First-principles data

According to optB88-vdW, ζ′-SnAu5 (remark: doubtful: the k-mesh, or the interpolation on it, may be too coarse) has a density of states within about 0.4 eV of the Fermi level of 0.267 states/eV per atom. According to optB88-vdW, a neutral Cu-on-In antisite (site 3 of 3) in Pd6CuIn5 [C2/m] (24-atom cell) has a density of states within about 0.4 eV of the Fermi level of 0.378 states/eV per atom. According to HSE06 hybrid DFT, In-site Ga in InTi2N MAX phase (1 in 8) has a density of states within about 0.4 eV of the Fermi level of 0.347 states/eV per atom. At the MGGAC level, Co-site Ta in Co2B [I4/mcm, No. 140] (1 in 16) shows a density of states within about 0.4 eV of the Fermi level of 0.546 states/eV per atom, a spin polarisation near the Fermi level of -35.92 %, a net spin moment of the cell of 18.49 μB and a largest spin moment on one atom of 1.669 μB. At the r2SCAN meta-GGA level, Sn5Ge7 [Cm, No. 8] shows a density of states within about 0.4 eV of the Fermi level of 0.068 states/eV per atom. According to TASK, AlV3 [Pm-3n, No. 223] has a density of states within about 0.4 eV of the Fermi level of 1.001 states/eV per atom, a spin polarisation near the Fermi level of -27.69 % and a largest spin moment on one atom of 0.573 μB. At the vdW-DF level, a neutral H interstitial in Ti3NTe [Cmcm] (30-atom cell) shows a density of states within about 0.4 eV of the Fermi level of 0.697 states/eV per atom. According to MS0, ZrPd2 [I4/mmm] has a density of states within about 0.4 eV of the Fermi level of 0.539 states/eV per atom. According to r2SCAN meta-GGA, a neutral Sb-site vacancy (site 2 of 3) in GaBPSb [Cm, No. 8] (24-atom cell) has a density of states within about 0.4 eV of the Fermi level of 0.153 states/eV per atom. According to rVV10, Nb-site Ru in 2H-NbSe2 (1 in 8) (remark: doubtful: the average over energy may be far from the value at the Fermi level itself, and can even change the other way) has a density of states within about 0.4 eV of the Fermi level of 0.475 states/eV per atom. According to HSE06 hybrid DFT, Nb substituting for Ti in TiRhCu4 [F-43m] (1 in 4) has a density of states within about 0.4 eV of the Fermi level of 0.459 states/eV per atom. At the TM level, a neutral In-site vacancy (next to 4 P) in In5N2P2Sb [I-4m2, No. 119] (30-atom cell) shows a density of states within about 0.4 eV of the Fermi level of 0.277 states/eV per atom. According to BEEF-vdW, MgMnAu14 [P4/mmm] has a density of states within about 0.4 eV of the Fermi level of 0.342 states/eV per atom, a spin polarisation near the Fermi level of -15.77 % and a largest spin moment on one atom of 4.146 μB. At the SCAN+rVV10 level, InMoO4 [C2/c, No. 15] shows a density of states within about 0.4 eV of the Fermi level of 0.407 states/eV per atom. At the r2SCAN+D4 level, Sr6AlGaO2 [Fm-3m] shows a density of states within about 0.4 eV of the Fermi level of 0.663 states/eV per atom. According to r2SCAN+rVV10, Pd-site Co (next to 3 Ag, 6 Pd and 5 Sc) in AgPd4Sc3 [R-3m, No. 166] (1 in 16) has a density of states within about 0.4 eV of the Fermi level of 0.580 states/eV per atom. According to r2SCAN+rVV10, NiCoTaSi3 [R3m, No. 160] (remark: doubtful: the average over energy may be far from the value at the Fermi level itself, and can even change the other way) has a density of states within about 0.4 eV of the Fermi level of 0.208 states/eV per atom. At the GGA-PBEsol level, Si-site Ga (site 4 of 4) in Pd3IrNb4Si4 [Pm, No. 6] (1 in 8) shows a density of states within about 0.4 eV of the Fermi level of 0.522 states/eV per atom. At the HSE12s level, In3Au4Sb3Bi2 [Cm, No. 8] shows a density of states within about 0.4 eV of the Fermi level of 0.315 states/eV per atom. At the r2SCAN meta-GGA level, Si-site Ge (next to 4 Ni) in NiVSi [P3m1, No. 156] (1 in 12) shows a density of states within about 0.4 eV of the Fermi level of 0.576 states/eV per atom, a spin polarisation near the Fermi level of 4.41 %, a net spin moment of the cell of 7.72 μB and a largest spin moment on one atom of 1.076 μB. According to HISS, Sc7TaPt2Pd4Zn2 [R3m] (far pair) has a density of states within about 0.4 eV of the Fermi level of 0.481 states/eV per atom. At the revTPSS level, RhPd3Cr12 [Fm-3, No. 202] shows a density of states within about 0.4 eV of the Fermi level of 1.306 states/eV per atom. According to HSEsol, Au2PtY [I-4m2, No. 119] has a density of states within about 0.4 eV of the Fermi level of 0.258 states/eV per atom. According to rSCAN, the neutral O interstitial in W6Ta5Ti [C2/m, No. 12] (24-atom cell) has a density of states within about 0.4 eV of the Fermi level of 0.642 states/eV per atom. According to r2SCAN+rVV10, Nb substituting for Al (next to 8 Al and 4 Ti) in TiAl2 [I41/amd] (1 in 16) has a density of states within about 0.4 eV of the Fermi level of 0.472 states/eV per atom. At the mTASK level, neutral Al on the Ta site in AlTaMg2B8 [P6/mmm, No. 191] (48-atom cell) shows a density of states within about 0.4 eV of the Fermi level of 0.112 states/eV per atom. At the GGA-PBEsol level, Mn2V6Zr [C2/m, No. 12] shows a density of states within about 0.4 eV of the Fermi level of 1.072 states/eV per atom. According to GGA-PBEsol, Rh3W [C2/m, No. 12] has a density of states within about 0.4 eV of the Fermi level of 0.724 states/eV per atom. At the r2SCAN+SOC level, Hf-site vanadium (site 2 of 2) in NbHf5N6 [R32, No. 155] (1 in 20) shows a density of states within about 0.4 eV of the Fermi level of 0.295 states/eV per atom. According to r2SCAN meta-GGA, Pt-site Ga (next to 8 Al, 1 Cu, 4 Ni and 1 Pt) in Al6CuNi3Pt2 [Cm, No. 8] (1 in 6) has a density of states within about 0.4 eV of the Fermi level of 0.266 states/eV per atom. At the DFT-LDA level, La4Mg3 [Cmmm, No. 65] shows a density of states within about 0.4 eV of the Fermi level of 1.380 states/eV per atom. According to GGA-PBEsol, Ni5Pd2Fe2 [C2/m, No. 12] has a density of states within about 0.4 eV of the Fermi level of 0.964 states/eV per atom, a spin polarisation near the Fermi level of -53.29 %, a shear modulus (Hill average) of 87.72 GPa, a Young's modulus (Hill average) of 231.1 GPa, a highest zone-centre vibration of the computed cell of 272.6 cm⁻¹ and a largest spin moment on one atom of 2.888 μB.